Simulation summary

We ran PBEsol + non-self-consistent spin-orbit coupling on rescaled r²SCAN geometries on an unsupported (010) film with a thickness of 3.22 nm, made of zirconium disilicide (ZrSi$_{2}$) (Cmcm, orthorhombic) ([001] transport at 300 K, 21 atomic layers, two Si-terminated surfaces with an as-cut outer Si–Zr interlayer distance of 2.14 Å) (remark: not checked against measurements) and found that its ballistic conductance per unit width for a Fermi level shift of -0.2 eV is 17.4 G₀/nm, its ballistic conductance per unit width for a Fermi level shift of -0.1 eV is 17.1 G₀/nm, its ballistic conductance per unit width for a Fermi level shift of +0.1 eV is 16.0 G₀/nm and its ballistic conductance per unit width for a Fermi level shift of +0.2 eV is 15.3 G₀/nm.
When the aqueous cleavage of the Zn-O bond of Zn(OH)(H2O)2-OZn(OH)(H2O)2 (a cluster model of an oxide of In, Ga, Zn or Sn, such as IGZO or ITO) by acetic acid (pathway with the entering group first bound to the metal, at 1 M etchant with 3 more explicit waters) is calculated with LC-ωPBE-D3(BJ)/SMD//B3LYP-D4 (remark: this method missed its lab check; the change with temperature is unreliable; the metal has fewer neighbors than in many solids, so may react far more easily than its film; the metal may hold too few waters; ωB97M-V's barriers on metals are below measured ones; forms with a further bridge, which can be much lower, were left out), the base-10 logarithm of the per-bond Eyring rate in s⁻¹ at 80 °C and an etchant concentration of 1 mol L⁻¹ is 8.4.
When the reaction SiH2I* → SiH2* + I* on Sc/Si-terminated ScSi(010) (axes c < a < b) is calculated with RPBE//rev-vdW-DF2 (remark: not checked against measurements; a bond is so stretched that an adsorbate may be little more than its pieces), the reaction energy with each species adsorbed separately is -0.84 eV.
We ran r²SCAN+rVV10 on the band of the O-H stretch of weakly hydrogen-bonded OH bonded to Si (the lower in wavenumber of 2 such; 2 modes per cell) at the reacting site before the step O-H* + SiMe3(NEt2) → O-SiMe2(NEt2)* + CH4 on hydroxylated α-cristobalite SiO$_{2}$(101) (single silanols, 4.9 OH/nm²) (lateral cell size 1.6 nm²) (remark: such values missed their lab check in r2SCAN+rVV10) and found that its harmonic band position averaged over modes with intensities as weights is 3697 cm^-1 and its harmonic wavenumber after deuteration (H → D) is 2693 cm^-1.
We ran HSE06 on r²SCAN+rVV10 geometries on a free-standing (100) film of 6 cation layers cut from antipolar orthorhombic (Pbca) Hf0.5Zr0.5O2 (indexed on a 10.0 × 5.2 × 5.1 Å cell, Hf and Zr in alternate planes, with 2 × (O replaced by 2 F) on each face per 27 Å² cell) (remark: not checked against measurements; the bare film is only metastable) and found that its reaction energy ΔE$_{r}$ of the pristine film with HF, releasing H$_{2}$O, per O replaced by 2 F (negative if favourable) is -2.356 eV and its IP − IP_bare (each from the bulk valence band edge and averaged over both faces) is 0.16 eV.
When an O atom (of a hydroxyl; neighbours Ga at 1.90 Å (which has 4 O), Ga at 2.06 Å (5 O); H at 0.977 Å; 0.98 Å from the defect) at interstitial H (charge +1; as a hydroxyl; nearest metals Ga at 2.4 Å, Ga at 2.6 Å, Ga at 2.9 Å, Ga at 2.9 Å and In at 3.1 Å) in amorphous In-Ga-O with In:Ga = 1:5 (spectral broadening 1 eV, measured ZnO peak used as the energy calibration standard) is calculated with LAK with a full core hole on r²SCAN geometries (remark: not checked against measurements; a learned potential made the glass; includes a lasting rearrangement of the glass), the X-ray absorption cross section at the single peak of the oxygen K edge is 1.52 Mb.
When substitutionally Ta-doped MgZnO$_{2}$ (Pmc21, 6.25% of Mg sites, 1.3×10²¹ cm⁻³) (ordered alloy, periodic array of neutral dopants, at the undoped r2SCAN lattice, site symmetry 1, no spin-orbit coupling) is calculated with r²SCAN (remark: the same calculation in HSE06 missed its lab check; another form is close in energy, and other methods may prefer it), the theoretical E$_{g}$(charged) − E$_{g}$(neutral) for the undoped host with as many extra electrons in jellium is -0.030 eV, the blue shift of the absorption edge of the undoped host at the same electron concentration in jellium is 1.085 eV, the optical effective mass of the undoped host with the same number of electrons added in a jellium background is 0.505 m₀ and the bare plasma frequency ω$_{p}$ of the dopant-free host with equally many electrons in jellium is 1.90 eV.
When gaseous SiF3(dmp) (name: (3-dimethylaminopropyl)trifluorosilane) is calculated with binary-encounter-Bethe (BEB) theory on Hartree-Fock orbitals with an ωB97M-V threshold (remark: this method missed its lab check), the maximum of the total ionization cross section σ$_{ion}$(E) for electron collisions is 18.9 Å².
We ran ωB97M-V/C-PCM//B3LYP-D4 on the aqueous reaction HF + Al(OH)2(PH2)(H2O) → PH3 + AlF(OH)2(H2O) (undissociated molecules at 1 mol/L in pure water, no explicit solvent) (remark: checked against only a few measurements) and found that its change in Gibbs energy on reaction at 25 °C is -151.8 kJ/mol.
We ran PBEsol on the band of the P-H stretch of PH bonded to Ga, In and P (one mode per cell) at the reacting site before the step Zn(CH3)2(g) + H* → ZnCH3* + CH4(g) (at a surface P atom; with one H on each dimer) on H-covered In$_{0.5}$Ga$_{0.5}$P(001) (2×2) (lateral cell size 1.3 nm²) (remark: not checked against measurements; rough, from few k-points) and found that its I$_{IR}$ per cell (in-plane, x + y) is 3.5 km/mol.
We ran PBEsol on a single Ni atom adsorbed at the B step edge (triangular microfacet) of Ir(111) (remark: the same calculation in r2SCAN+rVV10 missed its lab check on metal adatoms) and found that its atomic adsorption energy at the ascending step edge, relative to the free atom (negative if bound) is -5.404 eV.
When cleavage fracture on a (111) plane decorated with In_Cu substitutional defects in copper (Cu) (Fm-3m, cubic) (9.04 In atoms/nm² (1 per 2 primitive surface cells), charge-neutral supercell, cleaved between atomic layers 2.06 Å apart) is calculated with r²SCAN, the unrelaxed E$_{sep}$ (opening δ = 0.25 Å) is 0.164 J m-2, the unrelaxed E$_{sep}$ (opening δ = 0.45 Å) is 0.405 J m-2, the unrelaxed E$_{sep}$ (opening δ = 0.65 Å) is 0.656 J m-2, the unrelaxed E$_{sep}$ (opening δ = 0.9 Å) is 0.939 J m-2, the unrelaxed E$_{sep}$ (opening δ = 1.4 Å) is 1.343 J m-2 and the unrelaxed E$_{sep}$ (opening δ = 2.2 Å) is 1.625 J m-2.
When the reaction Ti(C6H6)2* → Ti(cyclo[CCHCHCHCHCH])(C6H6)* + H* on Si/Ti-terminated C54-TiSi2(131) (axes a < b < c) is calculated with RPBE//rev-vdW-DF2 (remark: the barrier may be too low, as DFT didn't follow the whole path), the E$_{a}$ from the adsorbed reactant is 1.11 eV and the apparent activation energy relative to the gas-phase reactant is 0.91 eV.
We ran transition-state theory with Eckart tunneling on PBE0-D3(BJ)//ωB97X-D3(BJ) on the gas-phase abstraction MoHCp(CO)3 + Cl → MoCp(CO)3 + HCl (remark: not checked against measurements; in ωB97M-V at 300 °C it's limited by collisions, so only an upper bound; overstated, as the saddle lies below the reactants) and found that its log10 rate constant (cm3 molecule-1 s-1, 100 °C, high-P limit) is -9.4, its log10 rate constant (cm3 molecule-1 s-1, 200 °C, high-P limit) is -9.4, its log10 rate constant (cm3 molecule-1 s-1, 300 °C, high-P limit) is -9.3 and its log10 rate constant (cm3 molecule-1 s-1, 400 °C, high-P limit) is -9.3.
We ran TASK on near-interface Ga_As in an Al$_{2}$O$_{3}$/GaAs(001) stack with an As-terminated GaAs surface (1.5 Å into the GaAs from interface 2, the lower As-terminated (001) face of GaAs against Al2O3, at a site bonded to 1 Al + 1 As + 2 Ga) (remark: one site in one model; shallow levels aren't counted; includes a wider rearrangement of the stack) and found that its equilibrium trap charge state with the Fermi level at E$_{v}$ of GaAs is 1 e and its stable charge state for the Fermi level at the GaAs conduction band minimum is -2 e.
When the band of the rock of CH3 bonded to Si (mixed with the bend of OH bonded to Al; the higher in wavenumber of 2 such; 4 modes per cell) at the reacting site after the step O-H* + SiMe3(NMe2) → O-SiMe3* + HNMe2 on AlN(10-10) with 1 ML OH atop surface Al and 1 ML H atop surface N (one per site) (lateral cell size 0.9 nm²) is calculated with rev-vdW-DF2 (remark: not checked against measurements; the product may have lower forms), the infrared intensity per cell for polarization perpendicular to the surface is 37 km/mol.